crystal	case	functional	remark	result
AlN(10-10) surface with each top-layer Al capped by one NH2 and each top-layer N by one H	band of the N-H stretch of NH bonded to three Al (one mode per cell) at the reacting site before the step N-H* + N-Hf(NH2)3* → (N)2Hf(NH2)2* + NH3 (earlier: HfCl4 binds at N-H and loses Cl as HCl, then NH3 replaces the grafted group's Cl with NH2, releasing HCl (three times)), 0.9 nm² surface cell	rev-vdW-DF2	not checked against measurements	infrared band strength per cell for out-of-plane polarisation 4.0 km/mol
rutile GeO2	Al–Ga complex (Al_Ge–Ga_Ge), lowest-energy configuration for each charge state	HSE06	the supercell may bias an open shell's anisotropy; not checked against measurements	ΔE^f (q = 0, hydrostatic, ΔV/V0 = -1.5%) 94 meV; ΔE^f (q = 0, hydrostatic, ΔV/V0 = +1.5%) -95 meV; change in defect formation energy at -2% biaxial strain in the (001) plane for charge state 0 149 meV; change in defect formation energy at +2% biaxial strain in the (001) plane for charge state 0 -122 meV; formation energy relative to the unstrained crystal at -1% strain under [100] uniaxial stress, defect charge 0 17 meV; formation energy relative to the unstrained crystal at +1% strain under [100] uniaxial stress, defect charge 0 -20 meV
amorphous ternary oxide containing indium and gallium in a mole ratio of 2 to 1	O atom (bonded to 3 In and 1 Ga; 2.92 Å from the defect) at interstitial H (charge -1; as H on metal; nearest metals In at 1.8 Å, Ga at 2.5 Å, Ga at 2.8 Å, Ga at 2.9 Å and Ga at 3.0 Å)	r2SCAN	such values missed their lab check; a learned potential made the glass; usually not the lowest form at this charge; includes a lasting rearrangement of the glass	C_Q (e²qQ/h) of ¹⁷O -2.19 MHz; quadrupole asymmetry parameter η 0.34
amorphous ternary oxide containing gallium and zinc in a mole ratio of 2 to 1	Ga atom (neighbours O at 1.83, 1.83 and 1.86 Å; H at 1.63 Å; nearest metal Zn at 3.07 Å; 1.63 Å from the defect) at interstitial H (charge -1; as H on metal; nearest metals Ga at 1.6 Å, Zn at 1.8 Å, Ga at 3.0 Å, Ga at 3.1 Å and Ga at 3.2 Å)	LAK on r²SCAN geometries	such values missed their lab check; a learned potential made the glass; usually not the lowest form at this charge; includes a lasting rearrangement of the glass	⁷¹Ga quadrupole coupling C_Q (eQV_zz/h) 10.8 MHz; quadrupole asymmetry parameter η 0.79